{"formula": "Cl–Si(111) (one Si–Cl bond per top-layer atom)", "case": "reacted F2 (split into 2 × F (on Si)), θ = 0.87 nm⁻²", "xc": "r2SCAN on r2SCAN+rVV10 geometries", "remark": "other products may be lower", "change in vacuum level on adsorption (after minus before) [eV]": 0.26}
{"formula": "dimerized (100) surface of Si0.5Ge0.5 with (2×1) periodicity and one hydrogen atom adsorbed on each dimer atom", "case": "reacted ZnMe2 (split into CH3Zn (on Ge) and CH3 (on Si)), θ = 0.82 nm⁻²", "xc": "r2SCAN on r2SCAN+rVV10 geometries", "remark": "one random arrangement of the alloy; other products may be lower", "change in vacuum level on adsorption (after minus before) [eV]": -0.30}